Crystal	Space group	Case	Method	Remark	Result
reaction Si(OH)3-OSi(OH)3 + HO2⁻ (aq, Si-O cleavage, anion O-O bond kept, SiO2 cluster model)	-	3 additional explicit water molecules, 1 M etchant, associative mechanism	ωB97M-V/C-PCM//B3LYP-D4	this method missed its lab check	Gibbs free energy barrier at 25 °C (largest rise from the reactants or any preceding minimum) 58.4 kJ/mol; log₁₀(k_TST/s⁻¹) per bond (25 °C, [etchant] = 1 M) 2.6
reaction cyclo[CCHCHCHCHCH]* → CHCHCHCHCHC* on Al-terminated γ-TiAl(110)	-	-	RPBE//rev-vdW-DF2	-	barrier height from the adsorbed reactant to the transition state 1.39 eV
a-InGaZnO4	-	O atom (bonded to 2 In, 1 Ga and 1 Zn; 3.69 Å from the defect) at an O vacancy holding one H (charge +1; as H on metal; the missing O was bonded to 2 In and 1 Ga; nearest metals Ga at 1.8 Å, In at 2.2 Å, In at 3.0 Å, Ga at 3.7 Å and Ga at 3.7 Å)	r²SCAN	such values missed their lab check; a learned potential made the glass	¹⁷O C_Q 2.96 MHz; quadrupolar asymmetry 0.80
reaction Ir(C2H4)2Cp(g) + 25/4 O2(g) → Ir(s) + 2 C2H4(g) + 5 CO2(g) + 5/2 H2O(g)	-	-	optB88-vdW//rev-vdW-DF2	this method missed its lab check, putting depositions too far uphill	reaction energy without zero-point or thermal corrections -26.57 eV; Gibbs free energy change at 200 °C for gaseous reactants and products each at 1 bar -27.97 eV; Gibbs free energy change at 300 °C for gaseous reactants and products each at 1 bar -28.28 eV; Gibbs free energy change at 400 °C for gaseous reactants and products each at 1 bar -28.59 eV
Zr–Cd pair (neutral atoms, isolated)	-	lowest electronic state found, unrestricted calculation	scalar-relativistic r2SCAN	-	⟨S²⟩(R = 1.3 Å) 6.03; ⟨S²⟩(R = 1.4 Å) 6.03; ⟨S²⟩(R = 1.5 Å) 6.03; ⟨S²⟩(R = 1.6 Å) 6.01; ⟨S²⟩(R = 1.8 Å) 6.01; ⟨S²⟩(R = 2 Å) 6.01
Gd/Ga co-doped ZrO2 (3.12/3.12 cat.%, antipolar o-phase, Pbca) with 1.56% of its O sites vacant for charge balance	-	fully relaxed, single Zr30GdGaO63 SQS	r2SCAN+rVV10	-	effective coordination number of oxygen 3.4; average bond length lav of O 2.141 Å
rhombohedral YOF	R-3m	Gd on Y's site	DD-RSH-CAM	a charge may not be stable; the carriers may be the host's own; the host's gap may be too wide; 4f levels left out	transition level ε(2-/-) measured from the VBM 7.63 eV; transition level ε(2-/-) measured down from the CBM 0.90 eV
AsH3 adsorption complex on clean Ru(0001)	-	coverage 0.99 per nm², reacted: split into As (on Ru) and 3 × H (on Ru), 3 As-H bonds opened	vdW-DF2	the same calculation in r2SCAN+rVV10 missed its lab check; other products may be lower	adsorption energy of the reacted state relative to the gas-phase molecule (negative if exothermic) -3.01 eV
clean Si(001)-2x1	-	reaction PH3(g) → PH2* + H* (dissociative adsorption; PH2 goes to the Si atom and H to the Sb atom) at the two atoms of one dimer (bare Si and bare Sb), lateral cell area of 2.36 nm²	rev-vdW-DF2//r2SCAN+rVV10	not checked against measurements	energy change on going from the separated reactants to the product -0.53 eV
WNiP2	P63/mmc, No. 194	r2SCAN-optimized geometry	LAK	-	specific Sharvin conductance, (0001) plane 0.327 ×10¹⁵ S/m²; specific Sharvin conductance, (10-10) plane 0.316 ×10¹⁵ S/m²; specific Sharvin conductance, (11-20) plane 0.311 ×10¹⁵ S/m²; specific Sharvin conductance, (10-11) plane 0.320 ×10¹⁵ S/m²
gas-phase dissociative electron attachment e⁻ + Hdmpd → (CH3)2CCHCCH2⁻ + CH3	-	parent molecule: 2,4-dimethyl-1,3-pentadiene	ωB97M-V//ωB97X-D3(BJ)	not checked against measurements	thermochemical reaction threshold ΔE(0 K) 3.13 eV
amorphous Al2O3 surface with an OH density of 7.2 nm⁻²	-	reaction O-H* + Mo(PhEt)2 → O-Mo(PhEt)(PhEt·H)* (Mo(PhEt)2 = bis(ethylbenzene)molybdenum) at a full inhibitor layer of ethanol (bound by EtOH + OH* → C2H5O* + H2O; 5.4 per nm²), slab cell with a surface area of 1.11 nm²	HSE06-D3(BJ)//r2SCAN+rVV10	not checked against measurements; a spectator ligand has slipped on or left its metal; crowded by its periodic images; from a constrained structure, not a true saddle; one patch of a glass that a learned potential made; the slab has a lower form	reaction barrier from the adsorbed state 3.65 eV